Computed values

[DD-PBE0 on HSE06 geometries] low quartz (SiO2), Mg–Na defect pair (Mg_Si–Na_i), charge 0, spin 1/2, about C1 symmetry, nucleus: Na with 6 O at 2.19 to 2.46 Å, part of the defect, 2.46 Å from the atom with the most spin (remark: the isotropic part lacks core polarization): a_iso(²³Na) = -2.92 MHz, ²³Na dipolar hyperfine coupling T (A∥ = a_iso + 2T) = 0.60 MHz